Compound & Space group & Method & Total magnetization from a noncollinear calculation [μB per formula unit] \\
\hline
MnFe intermetallic & R$\bar{3}$m, #166 & LDA, by a search for non-collinear orders & 0.00 \\
Na3Li2Fe3Zr2Ti2O15 & P3 & r²SCAN, by a search for non-collinear orders & 0.00 \\
ferric titanate (Fe$_{2}$TiO$_{5}$) & Cmc2$_{1}$, #36 & r²SCAN+U, by a search for non-collinear orders & 0.00 \\